[EAM (force field)] Mo7Ag (C2/m) (remark: without LO-TO splitting): top optical phonon = 276 cm-1
[PBE] rutile TiO2 (P42/mnm), +1.5% biaxial strain in the (001) plane, other dimensions held (remark: without LO-TO splitting): top optical phonon = 744 cm-1; vs measured: unstrained TiO2 (rutile, P42/mnm): highest zone-centre phonon 826 cm⁻¹ (B2g, highest Raman-active mode)